According to r2SCAN molecular dynamics, the recoil ejection of Ru from the surface of bare RuAl(110) (kick along the outward normal to the Ru atom, which has 4 Ru-Ru and 6 Ru-Al bonds to the surface and is outermost, 1.00 nm² cell at 0 K, one trajectory after a recoil of 7.863 eV) has a potential energy change at 153.13 fs of 7.08 eV and a potential energy change at 203.77 fs of 7.10 eV.
According to r2SCAN molecular dynamics, one impact of a neutral 75 eV Ar atom on clean Ru(0001) (θi = 0° from the normal, aim point 0.1 Å off the topmost Ru, impact parameter b = 0.10 Å (top Ru) and 1.48 Å (Ru, 2.0 Å deep), T_slab = 0 K, depth = 0 at the topmost host atom, positive downward) (remark: one trajectory, not a mean) has a potential energy change at 22.7 fs of 9.28 eV, a potential energy change at 29.4 fs of 17.39 eV, a potential energy change at 36.4 fs of 22.78 eV, a potential energy change at 43.3 fs of 15.53 eV, a potential energy change at 50.2 fs of 18.33 eV and a potential energy change at 93.8 fs of 40.96 eV.
At the r2SCAN molecular dynamics level, the recoil ejection of MoF from the surface of F-substituted monolayer MoS2 (2.9 F per nm² on S sites) (E_kick = 14.24 eV away from the surface along its normal, on MoF as a whole incl. bridging ligands, single run, 5 Mo-S and 1 F-Mo anchoring bonds, Mo 1.53 Å below the topmost atom, 1.40 nm² cell, 0 K) shows a potential energy change at 117.69 fs of 9.13 eV, a potential energy change at 142.1 fs of 10.15 eV, a potential energy change at 168.25 fs of 10.76 eV, a potential energy change at 204.14 fs of 10.23 eV and a potential energy change at 249.91 fs of 11.11 eV.
At the r2SCAN molecular dynamics level, one impact of a neutral 50 eV Ar atom on Mo(110), with half a layer of O in threefold hollows (2×1) (incident at 75° from the normal, on a line that passes 1.74 Å from O 1.1 Å above the top and 1.92 Å from O 1.1 Å above the top, slab at 0 K, depths below the host's highest atom, negative above it) (remark: one trajectory, not a mean) shows a potential energy change at 0.8 fs of -0.03 eV, a potential energy change at 5 fs of 0.01 eV, a potential energy change at 9.2 fs of 0.11 eV, a potential energy change at 13.4 fs of 0.20 eV, a potential energy change at 17.6 fs of 0.18 eV and a potential energy change at 21.8 fs of 0.08 eV.
According to r2SCAN molecular dynamics, the recoil ejection of AlF from the surface of initially bare Al(111), then modified (added F: 10.9 per nm²) (kick along the outward normal to the group AlF as a whole with ligands that it shared with its neighbours, which has 6 Al-Al and 1 F-Al bonds to the surface and whose Al lies 4.28 Å below the highest atom, 0.83 nm² cell at 0 K, one trajectory after a recoil of 4.375 eV) has a potential energy change at 220.71 fs of 3.25 eV, a potential energy change at 282.82 fs of 3.46 eV, a potential energy change at 351.47 fs of 3.25 eV and a potential energy change at 429.93 fs of 3.34 eV.
According to r2SCAN molecular dynamics, the recoil ejection of Mg from the surface of hydroxylated MgO(111), with 13.1 bridging OH per nm² (kick along the outward normal to the Mg atom, which has 6 Mg-O bonds to the surface and lies 2.02 Å below the highest atom, 0.91 nm² cell at 0 K, one trajectory after a recoil of 22.13 eV) has a potential energy change at 33.73 fs of 11.28 eV, a potential energy change at 40.17 fs of 12.27 eV, a potential energy change at 48.38 fs of 13.67 eV, a potential energy change at 55.83 fs of 14.88 eV, a potential energy change at 66.33 fs of 16.44 eV and a potential energy change at 75.33 fs of 17.23 eV.
According to r2SCAN molecular dynamics, the recoil ejection of In from the surface of bare In0.5Ga0.5As(110) (kick 50° from the outward normal at a random open azimuth to the In atom, which has 3 In-As bonds to the surface and lies 0.71 Å below the highest atom, 1.46 nm² cell at 0 K, one trajectory after a recoil of 9.646 eV) (remark: may be off, as the trajectory didn't conserve energy well) has a potential energy change at 164.8 fs of 3.15 eV, a potential energy change at 193.19 fs of 3.70 eV, a potential energy change at 228.95 fs of 4.30 eV and a potential energy change at 269.92 fs of 4.48 eV.
According to r2SCAN molecular dynamics, the recoil ejection of HfF from the surface of a-HfO2 with OH at 6.7 per nm², then fluorine-substituted (F for OH, 1.7 per nm²) (COM kick to HfF along the outward normal, E_recoil = 17.91 eV, 5 Hf-O bonds to slab, group's Hf at depth 3.22 Å from topmost atom, A_cell = 1.19 nm², T = 0 K, one run) (remark: may be off, as the trajectory didn't conserve energy well; a learned potential made the glass) has a potential energy change at 133.3 fs of 12.80 eV, a potential energy change at 164.43 fs of 13.48 eV, a potential energy change at 198.84 fs of 13.21 eV, a potential energy change at 236.04 fs of 13.17 eV, a potential energy change at 272.04 fs of 12.87 eV and a potential energy change at 305.04 fs of 12.66 eV.
At the r2SCAN molecular dynamics level, one impact of a neutral 5 eV H atom on single-layer WSe2 (normal incidence, aimed 0.1 Å from the highest W atom, path passing 1.84 Å from one top Se and 1.87 Å from another, slab at 0 K, depth below the host's highest atom (negative above)) (remark: one trajectory, not a mean) shows a potential energy change at 63.8 fs of 0.07 eV.
According to r2SCAN molecular dynamics, one impact of a neutral 35 eV Ar atom on monolayer hexagonal BN (h-BN), freestanding (incident along the normal, aimed at a point 0.1 Å from the middle of the widest gap between the top atoms, on a line that passes 1.35 Å from N at the top and 1.38 Å from B at the top, slab at 0 K, depths below the host's highest atom, negative above it) (remark: one trajectory, not a mean) has a potential energy change at 1 fs of -0.02 eV, a potential energy change at 6 fs of 0.32 eV, a potential energy change at 11.1 fs of 2.81 eV, a potential energy change at 16.6 fs of 11.82 eV, a potential energy change at 19.2 fs of 16.32 eV and a potential energy change at 26.3 fs of 19.51 eV.
According to r2SCAN molecular dynamics, the recoil ejection of H from the surface of α-cristobalite SiO2(101) (4.9 F/nm²) with 0.6 HF/nm² added (individual trajectory of hydrogen recoiling perpendicularly outward from the very top of the slab, initial kinetic energy 6.58 eV, 1 H–O bond to the surface, 0 K, 1.63 nm² cell) has a potential energy change at 1.6 fs of 1.87 eV, a potential energy change at 3.65 fs of 4.08 eV, a potential energy change at 6.97 fs of 5.02 eV, a potential energy change at 11.71 fs of 5.40 eV and a potential energy change at 17.71 fs of 5.58 eV.
According to r2SCAN molecular dynamics, one impact of a neutral 35 eV Ar atom on (100) face of Si0.5Ge0.5 with a dimer reconstruction of 2×1 periodicity and one chemisorbed chlorine per dimer atom (polar angle 0°, aim 0.1 Å from highest Si, trajectory clearing Cl at 1.9 Å above the top by 0.64 Å and Si at the top by 0.10 Å, T_slab = 0 K, depth origin at the host's highest atom, positive downward) (remark: one trajectory, not a mean) has a potential energy change at 35 fs of 2.85 eV, a potential energy change at 45.8 fs of 6.41 eV, a potential energy change at 113.7 fs of 17.90 eV, a potential energy change at 233.3 fs of 17.72 eV, a potential energy change at 329.3 fs of 15.87 eV and a potential energy change at 395.3 fs of 13.85 eV.